{"compound": "Ag3Sn", "space_group": "Pmmn", "system": "D0a structure, axes b < c < a, in shear on (010) along [100], other stresses relaxed", "method": "RPBE", "remark": "the same calculation in r2SCAN missed its lab check", "τ_ideal (true shear stress, first peak) [GPa]": 1.94}
{"compound": "zinc telluride", "space_group": "F-43m, #216", "system": "under (111)[11-2] shear, all other stress components relaxed", "method": "DFT (r2SCAN)", "remark": "this method missed its lab check; another distortion may set in much earlier", "τ_ideal (true shear stress, first peak) [GPa]": 4.17, "theoretical shear strength normalised by the shear modulus": 0.208}